First-principles data

According to DFT (LDA), cubic TiS2 [Fd-3m] (-2.25% biaxial strain in the (110) plane) (remark: doubtful) has a lowest ω_opt(Γ) (< 0 if imaginary) of 113.2 1/cm.
At the DFT-PBEsol level, ZrNbB4 [Immm] shows a lowest ω_opt(Γ) (< 0 if imaginary) of 212.7 1/cm, a λ of 0.334 and a 300 K electron mean free path of 15.06 nm.
At the MACE-MPA-0 (machine-learned potential) level, In2Al3AsBi4 [R3m] shows a lowest ω_opt(Γ) (< 0 if imaginary) of 19.01 1/cm.
According to DFT-HSE06, Ra2TlTaO6 [Fm-3m] has a lowest ω_opt(Γ) (< 0 if imaginary) of 84.22 1/cm.
According to DFT-HSE06, Cu2Sb-type manganese aluminum germanide [P4/nmm] (at 15 GPa) (remark: doubtful) has a lowest ω_opt(Γ) (< 0 if imaginary) of 125.1 1/cm.
At the rigid-ion Morse (force field) level, Li2CaTiO4 [I-42m] shows a lowest ω_opt(Γ) (< 0 if imaginary) of 177.0 1/cm.
At the DFT-PBEsol level, the strontium aluminum carbide SrAl2C2 [P-3m1] shows a lowest ω_opt(Γ) (< 0 if imaginary) of 143.5 1/cm, an average κL at 300 K of 19.84 W/mK, a κ_lat ⊥ c at 300 K of 23.00 W/mK and an average κL at 300 K (isotopically pure) of 20.00 W/mK.
At the DFT-r2SCAN level, Mg2Zn2Se3Te [Cm] shows a lowest ω_opt(Γ) (< 0 if imaginary) of -27.79 1/cm.